Calculated properties

Formula; System; Method; Nitrogen-silicon distance in the activated complex (bond being broken) [Å]; ν‡ (magnitude of the imaginary frequency, fixed slab) [cm⁻¹]; net Bader charge of the adsorbate at the transition state [e]; ZPE difference between transition state and initial state [eV]
reaction SiH3N(CH3)2* → N(CH3)2* + SiH3* on Si-terminated MnP-type RhSi(011) (axes b < a < c) precovered with 7.6 Cl per nm²; surface cell area 1.58 nm²; rev-vdW-DF2; 2.29; 102; -0.15; -0.06